Computed values

We ran LAK on r²SCAN geometries on an In atom (neighbours O at 2.05, 2.06, 2.15, 2.15 and 2.24 Å; nearest metal In at 3.20 Å; 2.44 Å from the defect) at an O vacancy (charge +2; the missing O was bonded to 2 In and 2 Zn; nearest metals Zn at 2.3 Å, In at 2.4 Å, In at 2.4 Å, Zn at 2.7 Å and In at 3.8 Å) in amorphous In-Zn oxide (In:Zn = 5:1) (remark: such values missed their lab check, which had only other elements; a learned potential made the glass) and found that its quadrupole coupling C_Q of ¹¹⁵In is 355 MHz and its field-gradient asymmetry η is 0.74.

When an In atom (bonded to 6 O at 2.10 to 2.42 Å) in a-InGaO (In:Ga = 2:1) (defect-free, quenched sample 5) is calculated with LAK on r²SCAN geometries (remark: such values missed their lab check, which had only other elements; a learned potential made the glass), the quadrupole coupling C_Q of ¹¹⁵In is 192 MHz.

We ran r2SCAN meta-GGA on an In atom (bonded to 6 O; 3.05 Å from the defect) at interstitial H (charge -1; as H on metal; nearest metals In at 2.0 Å, In at 2.1 Å, In at 2.8 Å, In at 3.0 Å and Zn at 3.0 Å) in a-InZnO (In:Zn = 2:1) (remark: such values missed their lab check, which had only other elements; a learned potential made the glass; usually not the lowest form at this charge; includes a lasting rearrangement of the glass) and found that its quadrupole coupling C_Q of ¹¹⁵In is 99 MHz and its field-gradient asymmetry η is 0.09.

We ran r2SCAN meta-GGA on an In atom (neighbours O at 2.12, 2.15, 2.21, 2.34, 2.48 and 2.61 Å; H at 1.87 Å; nearest metal In at 3.28 Å; 1.87 Å from the defect) at an O vacancy holding two H (charge 0; as two H on metals; the missing O was bonded to 3 In and 1 Ga; nearest metals In at 2.1 Å, Ga at 2.2 Å, In at 2.3 Å, In at 2.4 Å and In at 3.3 Å) in a-InGaO (In:Ga = 3:1) (remark: such values missed their lab check, which had only other elements; a learned potential made the glass) and found that its quadrupole coupling C_Q of ¹¹⁵In is -225 MHz and its field-gradient asymmetry η is 0.39.